Calculated properties

gaseous AlH(iPr), name: hydrido(isopropyl)aluminium | binary-encounter-Bethe (BEB) theory on G0W0 levels//ωB97X-D3(BJ) (remark: this method missed its lab check) | peak value of the total electron ionisation cross-section Q_ion 13.3 Å²